Calculated properties

Compound	Space group	Case	Theory	Remark	Result
cinnabar-type HgO	-	-1.5% biaxial strain in the (10-10) plane	HSE06+D3	-	computed smallest direct gap 2.743 eV; energy relative to the unstrained cell 1.694 meV/atom; mean in-plane stress, positive in tension -0.881 GPa
SrMg2Au2Si2	R-3m, no. 166	-	PET-MAD-S 1.6 (machine-learned potential)	without LO-TO splitting	highest zone-center phonon 285 cm-1
ZnHg2S2Se	C2	-	r2SCAN0	doubtful: it relaxed to a cell whose proportions differ from the given one's by over 8%	computed smallest direct gap 2.948 eV
Zr2ZnAl	Pmmm, no. 47	-	MACE-MPA-0 (machine-learned potential)	-	shear modulus (Hill average) 50.21 GPa; Young's modulus (Hill average) 129.2 GPa; Poisson's ratio (Hill average) 0.286; longitudinal speed of sound in a polycrystal 5.275 km/s; transverse speed of sound in a polycrystal 2.885 km/s; elastic Debye temperature 359.5 K